NbCrSe2 (P-6m2, No. 187), +2% biaxial (10-10) strain at constant perpendicular cell length / GGA-PBEsol (remark: not the ground state; doubtful) / density of states within about 0.2 eV of the Fermi level: 0.433 states/eV per atom / mean Fermi velocity: 3.143 10⁵ m/s / largest spin moment on one atom: 3.510 μB / energy relative to the unstrained cell: 11.70 meV/atom
LaYTi2O6 (Fm-3m, No. 225) / rSCAN / density of states within about 0.2 eV of the Fermi level: 0.397 states/eV per atom
AgCuSn (I4/mmm, No. 139), [110] axis strained uniaxially by +1.2% / LDA / density of states within about 0.2 eV of the Fermi level: 0.320 states/eV per atom
Si2GeSn (R3m, No. 160), [11-20] axis strained uniaxially by -0.5% / GGA-PBE / density of states within about 0.2 eV of the Fermi level: 0.061 states/eV per atom / energy relative to the unstrained cell: 0.215 meV/atom / uniaxial stress, positive in tension: -0.485 GPa
NbCo2Pt (P4/mmm, No. 123), in the unit cell of NbCo2Ni / WC / density of states within about 0.2 eV of the Fermi level: 0.653 states/eV per atom / mean Fermi velocity: 2.937 10⁵ m/s / spin polarisation near the Fermi level: -6.52 % / largest spin moment on one atom: 0.285 μB
TaNbC2 (P4/mmm, No. 123) / revTPSS / density of states within about 0.2 eV of the Fermi level: 0.328 states/eV per atom / mean Fermi velocity: 8.670 10⁵ m/s
Ge2S2TeSe, sheet, -1.6% biaxial strain in its plane / GGA-PBE / density of states within about 0.2 eV of the Fermi level: 0.333 states/eV per atom / energy relative to the unstrained cell: 5.861 meV/atom / mean in-plane stress, positive in tension: -1.607 N/m
ZrTa4C5 (R-3m) / GGA-PBE / density of states within about 0.2 eV of the Fermi level: 0.281 states/eV per atom
InBP2 (R3m, No. 160), -3.6% (0001) biaxial strain / LDA / density of states within about 0.2 eV of the Fermi level: 0.256 states/eV per atom / mean Fermi velocity: 5.472 10⁵ m/s / mean in-plane stress, positive in tension: -3.681 GPa
TiSeS (P-3m1) / r²SCAN / density of states within about 0.2 eV of the Fermi level: 0.216 states/eV per atom
Ir3Co7 (P3m1, No. 156), +1% biaxial (0001) strain at constant perpendicular cell length / GGA-PBEsol / density of states within about 0.2 eV of the Fermi level: 1.076 states/eV per atom / spin polarisation near the Fermi level: -21.23 % / largest spin moment on one atom: 1.657 μB / energy relative to the unstrained cell: 4.851 meV/atom / mean in-plane stress, positive in tension: 6.558 GPa
Si2CGe (P-4m2, No. 115), +2% biaxial (001) strain at constant perpendicular cell length / SCAN / density of states within about 0.2 eV of the Fermi level: 0.124 states/eV per atom